First-principles data

1. AsPSiZn (R3m, rhombohedral): LDA lattice constant a 3.829 Å, lattice constant c 18.64 Å, density 4.197 g/cm³, mean distance to the nearest neighbour 2.263 Å, shortest distance between two atoms 2.173 Å
2. S₃Se₄TeW₄ (Cm, monoclinic): r2SCAN+D3(BJ) lattice constant a 26.79 Å, lattice constant b 3.277 Å, lattice constant c 5.664 Å, density 8.707 g/cm³, mean distance to the nearest neighbour 2.473 Å, β of the conventional cell 102.0 °